Simulation summary

the Ir(110)/wz-Al$_{0.67}$Sc$_{0.33}$N(0001)/Ir(110) heterostructure under short-circuit conditions (8 cation planes thick, ordered alloy with zigzag chains of the rarer cation, fcc Ir strained to fit the film, abrupt single-domain model) was studied in TASK on r²SCAN+rVV10 geometries (remark: not checked against measurements), where its E$_⊥$ in the film (normal to the film plane, negative if opposing P) equals -4.1 MV/cm. Within self-consistent HSE06 on r²SCAN+rVV10 geometries, the short-circuited NbN(111)/wz-GaN(0001)/NbN(111) heterostructure with each electrode terminated by its Nb plane (8 cation planes thick, rock-salt NbN strained to fit the film, single domain) (remark: not checked against measurements; an interface reacted; a band edge is near the Fermi level in r2SCAN+rVV10, so carriers may spill into the film; a hybrid is unreliable in the metal) is found to have an E$_⊥$ in the film (normal to the film plane, negative if opposing P) of -2.1 MV/cm. Within TASK on r²SCAN+rVV10 geometries, an orthorhombic (Pca2_1) Hf$_{0.5}$Zr$_{0.5}$O$_2$(001) ferroelectric capacitor with Mo(110) electrodes at zero bias (8 cation planes thick, ordered alloy, bcc Mo strained to fit the film, abrupt single-domain model, polarization counted from cubic fluorite, with Ti in place of all the outermost cations at its top interface, polarized toward the top interface) (remark: not checked against measurements) is found to have an E$_⊥$ in the film (normal to the film plane, negative if opposing P) of 1.8 MV/cm. Within r²SCAN+rVV10, an orthorhombic (Pca2_1) Hf$_{0.5}$Zr$_{0.5}$O$_2$(111) ferroelectric capacitor with Ru(0001) electrodes at zero bias (6 cation planes thick, ordered alloy, at +1% biaxial strain, hcp Ru strained to fit the film, abrupt single-domain model, polarization counted from cubic fluorite) (remark: not checked against measurements) is found to have an E$_⊥$ in the film (normal to the film plane, negative if opposing P) of 1.3 MV/cm.